Calculated properties

PET-OMAD-S+D3(BJ) (machine-learned potential) gives TiSn4S8Se2 in C2/m a formation energy per atom of -0.7 eV per atom. r2SCAN meta-GGA predicts that the Pd-Au-Al compound Pd₃Au₂Al in Cmmm has a formation energy per atom of -0.5 eV per atom. DFT (PBEsol) predicts that monoclinic V6C5 in C2/m has a formation energy per atom of -0.7 eV per atom. r2SCAN+SOC gives AuSnSb (gold tin antimonide) in P2₁3 (remark: doubtful: it includes the strain energy of another functional's geometry) a formation energy per atom of -0.1 eV per atom. SOGGA gives Pb4S2SeTe in R-3m (remark: doubtful: it includes the strain energy of another functional's geometry) a formation energy per atom of -0.5 eV per atom. r2SCAN+D3(BJ)-ATM gives the Sc-Ag-Au-Al compound Sc₆Ag₅AuAl₆ in P3 a formation energy per atom of -0.5 eV per atom. r2SCAN+SOC gives ZrTiPt2Si2 in R3m (remark: doubtful: it includes the strain energy of another functional's geometry) a formation energy per atom of -1.1 eV per atom. HSE06 hybrid DFT predicts that the La-Pd-Al compound LaPd₅Al₂ in I4/mmm (remark: doubtful: it includes the strain energy of another functional's geometry) has a formation energy per atom of -1.1 eV per atom.